[r²SCAN] TlPO4·H2O in #2: r2SCAN band gap without spin-orbit coupling = 2.43 eV
[r²SCAN] C23H27BrO4 in #1: r2SCAN band gap without spin-orbit coupling = 2.89 eV